First-principles data

According to PBEsol on r2SCAN+rVV10 geometries, a free-standing (101)-oriented anatase TiO2 film (I41/amd, 6 cation layers thick) ((2×1) slab cell, clean, 2 Sc-for-Ti substitution and 1 V_O per 39 Å² surface unit cell, dopants at the slab centre) (remark: not checked against measurements) has a solution energy (taking up bixbyite Sc2O3 and giving off rutile TiO2) of 0.834 eV per Sc and a magnitude of the doping-induced change in the vacuum-level step of 0.20 eV.